Calculated properties

Q: What does RPBE//r²SCAN+rVV10 give for the reaction Ru(dmbd)(CO)3 → C9H9O3Ru* + H* (by C-H scission; Ru(dmbd)(CO)3 = tricarbonyl(2,3-dimethylbutadiene)ruthenium) on clean TiC(100) (simulation cell cross-section 1.21 nm²) (remark: r2SCAN+rVV10 missed its lab check on barriers)?
A: The ΔE‡ (from the adsorbed state) is 1.69 eV and the transition-state level, with the zero of energy at the separated reactants is 2.25 eV.

Task: estimate the r²SCAN+rVV10 result for the reaction C2H3O2* + HCl → AcOH + Cl* at a full inhibitor layer of acetic acid (bound by AcOH + OH* → C2H3O2* + H2O; 0.7 per nm²) on methyl-functionalized amorphous SiO2 (model of SiOCH) with 2.8 Si-CH3/nm² and 1.4 OH/nm² (simulation cell cross-section 1.45 nm²) (remark: this method missed its lab check on layers' densities and losses; a higher saddle may lie on the way; one patch of a glass that a learned potential made; the saddle covers only part of the step; the slab may have a lower form).
Answer: ΔE‡ (from the adsorbed state) 0.68 eV and transition-state level, with the zero of energy at the separated reactants 0.30 eV

Q: What does rev-vdW-DF2//r²SCAN+rVV10 give for the reaction Ru(tmm)(CO)3 → RuC6H6O2* + CO* (Ru(tmm)(CO)3 = tricarbonyl(trimethylenemethane)ruthenium) on 0.50 ML O/Mo(110) in the (2×1) phase (3-fold hollow sites) (simulation cell cross-section 1.12 nm²) (remark: r2SCAN+rVV10 missed its lab check on barriers; a lower, reacted state exists)?
A: The ΔE‡ (from the adsorbed state) is 0.47 eV.

Q: What does RPBE//r²SCAN+rVV10 give for the reaction RuO4 → RuO3* + O* on clean (111) surface of rhodium (simulation cell cross-section 0.99 nm²) (remark: r2SCAN+rVV10 missed its lab check on barriers; a bond of the adsorbed molecule is much longer than in the gas; a higher saddle may lie on the way; a lower path may exist; its electronic state is in doubt; r2SCAN+rVV10's magnetism here may be an artefact)?
A: The ΔE‡ (from the adsorbed state) is 0.02 eV.

Q: What does rev-vdW-DF2//r²SCAN+rVV10 give for the reaction RuCp2 → Ru(C5H5)* + C5H5* (opening one of the surface's Si-Si bonds; RuCp2 = bis(cyclopentadienyl)ruthenium) on Si(100)-(2×1), with one Cl on each dimer atom (1.18 nm² cell) (remark: r2SCAN+rVV10 missed its lab check on barriers)?
A: The ΔE‡ (from the adsorbed state) is 3.55 eV and the transition-state level, with the zero of energy at the separated reactants is 3.06 eV.

Task: estimate the r²SCAN+rVV10 result for the reaction HfCpCl3 → HfCl3* + C5H5* (HfCpCl3 = trichloro(cyclopentadienyl)hafnium) on bare Co(0001) (0.84 nm² cell) (remark: this method missed its lab check on barriers; from a constrained structure, not a true saddle).
Answer: ΔE‡ (from the adsorbed state) 1.02 eV and transition-state level, with the zero of energy at the separated reactants -1.16 eV

Task: estimate the rev-vdW-DF2//r²SCAN+rVV10 result for the reaction Ru(cymene)(chd·H)* + H2 → RuH(cymene)(chd·H)* + H* (with that H on an atom that held the fragment) on amorphous Si3N4 with 4.3 NH2 and 4.3 NH per nm², carrying the product of N-H* + Ru(cymene)(chd) → N-Ru(cymene)(chd·H)* (simulation cell cross-section 1.16 nm²) (remark: not checked against measurements; a lower path may exist; its edge-sharing tetrahedra may be unusually reactive; one patch of a glass that a learned potential made; the reference surface relaxed to a lower form; the slab has a lower form; the surface rearranged as it relaxed).
Answer: ΔE‡ (from the adsorbed state) 1.09 eV and transition-state level, with the zero of energy at the separated reactants 0.98 eV

Q: What does ωB97M-V//r²SCAN+rVV10 give for the reaction MoO2(acac)* + H2 → MoHO2* + Hacac on amorphous Ta2O5 (4.7 OH per nm²) after chemisorption of MoO2(acac)2 as O-MoO2(acac)* at O-H* sites with release of acetylacetone (Hacac) (simulation cell cross-section 1.27 nm²) (remark: not checked against measurements; one patch of a glass that a learned potential made; the precursor's own reaction is doubtful; the reference surface relaxed to a lower form; the slab has a lower form)?
A: The ΔE‡ (from the adsorbed state) is 1.55 eV, the transition-state level, with the zero of energy at the separated reactants is 1.42 eV, the reaction energy from the separated reactants to the adsorbed products is -0.14 eV, the overall energy change of reaction from isolated reactants to isolated products is 1.56 eV and the energy required to desorb the gaseous product is 1.70 eV.

Task: estimate the r²SCAN+rVV10 result for the reaction GeCl4 → GeCl3* + Cl* (opening one of the surface's Si-Ge bonds) on Si0.5Ge0.5(100)-(2×1):H (1 H per dimer atom) (simulation cell cross-section 1.22 nm²) (remark: this method missed its lab check on barriers; a lower path may exist; one random arrangement of the alloy; other bonds change too).
Answer: ΔE‡ (from the adsorbed state) 1.58 eV and transition-state level, with the zero of energy at the separated reactants 1.23 eV

Q: What does RPBE//r²SCAN+rVV10 give for the reaction Ir(acac)3 → C15H20IrO6* + H* (by C-H scission; Ir(acac)3 = tris(acetylacetonato)iridium) on bare Ru(0001) (1.57 nm² cell) (remark: r2SCAN+rVV10 missed its lab check on barriers; crowded by its periodic images; the adsorbed molecule has a nearly broken bond)?
A: The ΔE‡ (from the adsorbed state) is 0.52 eV.

Q: What does HSE06-D3(BJ)//r²SCAN+rVV10 give for the reaction O-H* + RuO4 → O-RuO3(OH)* on hydroxylated rutile SnO2(110) (4.7 terminal and 4.7 bridging OH per nm²) (simulation cell cross-section 1.29 nm²) (remark: r2SCAN+rVV10 missed its lab check on barriers; sensitive to the slab's thickness)?
A: The ΔE‡ (from the adsorbed state) is 1.22 eV and the transition-state level, with the zero of energy at the separated reactants is 0.70 eV.

Task: estimate the r²SCAN+rVV10 result for the reaction MoOF4 → MoOF4* (between the inhibitors) at a full inhibitor layer of butanethiol (bound by BuSH → C4H9S* + ½ H2; 6.1 per nm²), less one molecule per cell, on clean (110) surface of tungsten (simulation cell cross-section 1.48 nm²) (remark: not checked against measurements; the adsorbed precursor is ionized, so this holds only at about one per cell; the reference layer relaxed to a lower form; the top may be a constrained point on the way into the layer).
Answer: ΔE‡ (from the adsorbed state) 0.19 eV

Task: estimate the HSE06-D3(BJ)//r²SCAN+rVV10 result for the reaction Ru(EtCp)2 → C14H17Ru* + H* (by C-H scission; Ru(EtCp)2 = bis(ethylcyclopentadienyl)ruthenium) at a full inhibitor layer of ethanol (bound by EtOH + OH* → C2H5O* + H2O; 3.4 per nm²), less one molecule per cell, on native oxide of molybdenum, modeled as amorphous MoO3 with 4.1 OH per nm² (simulation cell cross-section 1.46 nm²) (remark: not checked against measurements; from a constrained structure, not a true saddle; its electronic state is in doubt; one patch of a glass that a learned potential made; the adsorbed precursor is ionized, so this holds only at about one per cell).
Answer: ΔE‡ (from the adsorbed state) 1.41 eV

Task: estimate the r²SCAN+rVV10 result for the reaction HfCl4 → HfCl3* + Cl* at a full inhibitor layer of pyridine (bound by pyridine → C5H4N* + H*; 3.8 per nm²), less one molecule per cell, on bare C54-phase TiSi2(001) (simulation cell cross-section 1.57 nm²) (remark: not checked against measurements; a higher saddle may lie on the way; the slab has a lower form).
Answer: ΔE‡ (from the adsorbed state) 1.67 eV

Q: What does r²SCAN+rVV10 give for the reaction [CH3O3S]* + Ru(tmm)(CO)3 → [CH3O3S]Ru(tmm)(CO)2* + CO (Ru(tmm)(CO)3 = tricarbonyl(trimethylenemethane)ruthenium) at a full inhibitor layer of methanesulfonic acid (bound by MeSO3H → CH3SO3* + ½ H2; 5.6 per nm²) on clean TiN(100) (simulation cell cross-section 1.78 nm²) (remark: not checked against measurements; its electronic state is in doubt)?
A: The ΔE‡ (from the adsorbed state) is 1.88 eV.

Q: What does optB88-vdW//r²SCAN+rVV10 give for the reaction O-H* + Ru(C6H6)(chd) → O-Ru(C6H6)(chd·H)* (Ru(C6H6)(chd) = (benzene)(1,3-cyclohexadiene)ruthenium) on hydroxylated (-111) surface of monoclinic ZrO2, with 4.5 bridging OH groups per nm² (simulation cell cross-section 1.33 nm²) (remark: r2SCAN+rVV10 missed its lab check on barriers; a lower path may exist; the saddle may be that of another motion)?
A: The ΔE‡ (from the adsorbed state) is 1.06 eV and the transition-state level, with the zero of energy at the separated reactants is 0.04 eV.